NiZnTi2O6 in R3, -3% uniaxial strain along [1-100] | PBE+U | magnetization M: 0.20 μB per atom
CuInSn₂O₆ in Pmm2, +2.4% uniaxial strain along [001] | AM05 | magnetization M: 0.03 μB per atom